According to r2SCAN+D3(BJ)-ATM, the (001) surface of hafnium titanium nitride HfTiN2 in Pmmn (5.3 Å film) has a vacuum work function of 3.96 eV.
According to PET-OMat-S (machine-learned potential), P substituting for As (site 3 of 5) in In4GaAs5 in R3m (1 in 20) has an energy of substitution of 0.13 eV.
According to RPBE, Ge2Si (100) in Pmn21 (5.9 Å film, hydrogen-capped) has a theoretical lowest direct bandgap of 1.552 eV.
According to RPBE, the (110) surface of Ti-Ag-In compound Ti2AgIn in P4mm (9.3 Å film) has a vacuum work function of 3.94 eV.
According to PBEsol, the Fe-Ni compound Fe3Ni2 in C2/m has a min. internuclear distance of 2.396 Å.
According to LDA, Pb2Si4C3Ge3 in Cm has a D(E) averaged from about 0.4 eV below to about 0.4 eV above EF of 0.192 states/eV per atom.
According to PBEsol, a neutral vacancy on the In sublattice (VIn) (next to 4 P) in In3Al2P4Sb in P1 (30-atom cell) (remark: doubtful) has a net spin magnetization integrated over the cell of 0.329 μ_B and a maximum site-projected spin moment of 0.051 μ_B.
According to PBEsol+D3, Pb substituting for Al in AlAs in Imm2 (under -1.5% of biaxial strain in the (110) plane, 1 in 16) (remark: doubtful: the moment doesn't fit the electron count, so bands are partly filled on this k-mesh) has a net spin magnetization integrated over the cell of 0.705 μ_B and a maximum site-projected spin moment of 0.108 μ_B.
According to HSE06, the (11-20) surface of cesium oxide Cs2O in R-3m (4.3 Å film) has an EA of 1.17 eV. Measurements on Cs2O (R-3m) find an electron affinity of 0.6 eV.
At the r2SCAN+D4 level, a neutral vacancy on the Se sublattice (VSe) (site 3 of 4) in Bi3TeSe2 in P3m1 (36-atom cell, from the pure elements) (remark: doubtful: it includes the strain energy of another functional's geometry) shows an energy of formation of 2.29 eV.
According to GFN1-xTB (tight binding), NbSi3C4 in P3m1 has a D(E) averaged from about 0.4 eV below to about 0.4 eV above EF of 0.448 states/eV per atom.
According to LDA, a (001)-oriented slab of Cu-Al compound Cu3Al2 (about 10 Å thick ({103} on the underlying tetragonal axes)) has a vacuum work function of 4.67 eV.
According to vdW-DF-cx, the Fe-Cu compound FeCu in P4/mmm has a volume per atom of 11.4 A^3/atom.
At the r2SCAN level, chalcopyrite BeSnAs2 (110) (4.0 Å film) shows an average nearest-neighbor distance of 2.294 Å, a separation of the film's two opposite outermost atomic planes of 2.498 Å and a min. internuclear distance of 2.191 Å.
According to RPBE, the hafnium tungsten telluride HfWTe8 in P422 has a volume per atom of 32.7 A^3/atom.
According to PBE, the (110) surface of Ta in Im-3m (9.3 Å film) has a D(E) averaged from about 0.2 eV below to about 0.2 eV above EF of 1.270 states/eV per atom.